{"compound": "intermetallic Y₂ErAuZn₂", "space_group": "P3̄m1", "method": "GGA-PBEsol", "N(E) within ~0.2 eV of EF [states/eV per atom]": 1.489, "electron spin polarization in an energy window around EF [%]": -57.29, "largest on-site spin moment [Bohr magnetons]": 2.475}
{"compound": "MgY₃N (magnesium yttrium nitride)", "space_group": "Pm3̄m", "system": "biaxially strained by -1.5% in the (001) plane", "method": "SCAN", "average volume per atom [Å^3/atom]": 22.6}
{"compound": "Hf2NbS3Te3", "space_group": "P3m1", "method": "rVV10+SOC", "N(E) within ~0.2 eV of EF [states/eV per atom]": 0.537}
{"compound": "TaTi₅C₃ (tantalum titanium carbide)", "space_group": "P31m", "method": "GFN1-xTB (tight binding)", "bulk modulus B0 [GPa]": 207}
{"compound": "intermetallic RbAg₅", "space_group": "P6/mmm", "method": "GGA-PBEsol", "product of resistivity and electron mean free path along the c direction [10⁻¹⁶ Ω m²]": 13.65, "Voigt-Reuss-Hill Poisson ratio ν_VRH": 0.309, "longitudinal wave speed cL in a polycrystal [km/s]": 3.528, "transverse wave speed cT in a polycrystalline solid [km/s]": 1.854, "θD from elastic constants [K]": 221.6}
{"compound": "Sb₂Se₂Te", "space_group": "R3̄m", "system": "+1.5% shear, axes [112̄0] and [0001]", "method": "HSE06+D3", "calculated lowest direct band-gap energy E_dir [eV]": 0.892, "strain energy [meV per atom]": 0.076, "shear component of the stress tensor [GPa]": 0.199}
{"compound": "SeSnTe", "space_group": "P3̄m1", "method": "rVV10", "lowest zone-center optical phonon frequency (negative if imaginary) [cm^-1]": 33.07}
{"compound": "Ba₂Cu₃AgO₄ (barium copper silver oxide)", "space_group": "C2/m", "system": "+1% strain applied along the [010] axis", "method": "GGA-PBEsol", "strain energy [meV per atom]": 0.409, "σ (uniaxial, tension positive) [GPa]": 0.784}
{"compound": "LiRuF₆ (lithium ruthenium fluoride)", "space_group": "P312", "system": "biaxially strained by +2% in the (112̄0) plane", "method": "HSE06", "remark": "without LO-TO splitting", "highest-frequency Γ mode without LO–TO splitting [cm^-1]": 671}
{"compound": "Cs2Ag2HfSe4", "space_group": "C222", "method": "MACE-MPA-0 (machine-learned potential)", "average volume per atom [Å^3/atom]": 33.3}
{"compound": "Pt2Mo-type Ni₂V", "space_group": "Immm", "method": "r²SCAN", "N(E) within ~0.2 eV of EF [states/eV per atom]": 0.815, "average electron speed at the Fermi level [10⁵ m/s]": 3.646}
{"compound": "intermetallic NbRhAl₂", "space_group": "P4/mmm", "method": "WC", "N(E) within ~0.2 eV of EF [states/eV per atom]": 0.398}
{"compound": "chalcopyrite CuTe₂Tl", "method": "GGA-PBEsol", "elastic constant C33 [GPa]": 59.96, "elastic constant C44 [GPa]": 23.33, "Voigt-Reuss-Hill Poisson ratio ν_VRH": 0.334, "longitudinal wave speed cL in a polycrystal [km/s]": 3.107, "transverse wave speed cT in a polycrystalline solid [km/s]": 1.550, "θD from elastic constants [K]": 165.5}
{"compound": "Mg₃Zn₂Te₅ (magnesium zinc telluride)", "space_group": "I4̄m2", "method": "GGA-PBEsol", "formation energy per atom [eV atom⁻¹]": -0.63}
{"compound": "HgZn₄Te₅ (mercury zinc telluride)", "space_group": "R3m", "method": "GGA-PBEsol", "remark": "without LO-TO splitting", "highest-frequency Γ mode without LO–TO splitting [cm^-1]": 195}
{"compound": "CdGaSbSe", "space_group": "R3m", "method": "PET-OMat-S (machine-learned potential)", "remark": "without LO-TO splitting", "highest-frequency Γ mode without LO–TO splitting [cm^-1]": 208}